According to PBEsol, Zr3Ti3GaBiSb (P-6) has a volume of 19.8 Å³/atom.

At the HSE06 level, Ti3Se (Pm-3n) shows a volume of 15.5 Å³/atom.

At the r2SCAN level, BeCd4Te5 (Imm2) shows a volume of 32.4 Å³/atom.

According to r2SCAN, CuAg3Sb4S8 (Pm) has a volume of 23.0 Å³/atom.

According to r2SCAN+D3(BJ), Mg2PbSiP4 (I-4) has a volume of 23.1 Å³/atom.

At the r2SCAN+SOC level, Pd4Au2Cu5 (C2/m) shows a volume of 13.9 Å³/atom.

According to r2SCAN+rVV10, Ti6CoCu (I4/mmm) has a volume of 15.1 Å³/atom.

At the HSE06 level, Ba2UNiO6 (Fm-3m) shows a volume of 14.5 Å³/atom.

According to PBEsol, YMo2W2Cu3O12 (C2/m) (remark: doubtful) has a volume of 10.6 Å³/atom.

According to rigid-ion Morse (force field), thortveitite-type Sc2Ge2O7 (C2/m) has a volume of 12.6 Å³/atom.

At the LDA level, Ag6Al (R-3) shows a volume of 15.9 Å³/atom.

At the PET-OMAD-S (machine-learned potential) level, Hg6S5Se (Cm) shows a volume of 25.9 Å³/atom.